DFT results

Q: What does r2SCAN + SOC give for C5H15Cl2NPW (P-1)?
A: The SOC-induced valence-band spin splitting is 0.00 meV, the valence-band spin-splitting coefficient α is 0.00 eV Å, the conduction band spin-splitting energy is 0.00 meV and the spin-splitting parameter α of the conduction band is 0.00 eV Å.

Q: What does r2SCAN + SOC give for C11H11IN4O (P-1, triclinic)?
A: The SOC-induced valence-band spin splitting is 0.00 meV, the valence-band spin-splitting coefficient α is 0.00 eV Å, the conduction band spin-splitting energy is 0.00 meV and the spin-splitting parameter α of the conduction band is 0.00 eV Å.

Q: What does r2SCAN + SOC give for HfHTeCl (R3m, rhombohedral)?
A: The SOC-induced valence-band spin splitting is 370 meV and the conduction band spin-splitting energy is 72 meV.

Q: What does r2SCAN + SOC give for silicon monotelluride (Cm, monoclinic)?
A: The SOC-induced valence-band spin splitting is 6 meV and the conduction band spin-splitting energy is 63 meV.